First-principles data

r²SCAN+rVV10 predicts that wurtz-kesterite Ag2ZnSiS4 has an average sound velocity vm of 2.34 km/s, a maximum sound velocity over all directions of 5.21 km/s, a min. single-crystal sound speed (all directions) of 1.87 km/s, a polycrystalline acoustic impedance of 20.7 MRayl and a κ_min (Cahill, 300 K) of 0.61 W/m-K. r²SCAN gives tetragonal CaAs2O6 (No. 136) a net spin moment of 0.00 Bohr magnetons per atom. r²SCAN gives tetragonal CaMg4Zn2 (No. 136) a formation energy from the elements of -0.12 eV per atom. HSE predicts that triclinic CuMn2(PO4)2 (No. 2) has a phonon MFP at 50% of cumulative κL at 300 K from the HSE06 Boltzmann transport equation of 38.2 nm and a four-phonon scattering fraction for heat-carrying phonons at 300 K (BTE, HSE06) of 7.3 %. derived from AMSET without the carriers' screening of phonons (r²SCAN's bands fitted to HSE06's, with spin-orbit coupling), and from the phonons' Boltzmann equation (r²SCAN) gives cubic AgIn5S8 (No. 216) a dimensionless figure of merit at 900 K, optimized over hole concentration, with the phonon thermal conductivity scaled from 300 K of 0.852. r²SCAN predicts that orthorhombic Sr2Cd6In (No. 63) has a compression modulus of 42 GPa. r²SCAN predicts that the monoclinic Mg2PtSi2(110) surface (No. 12) has a workfunction of 3.49 eV. r²SCAN gives tetragonal PbTe2 (No. 140) a density of 7.57 g/cm^3, an energy above the lowest-energy combination of other phases of 60 meV per atom, a cohesive energy of 2.73 eV per atom and a density of states at the Fermi level of 0.05 per eV per atom.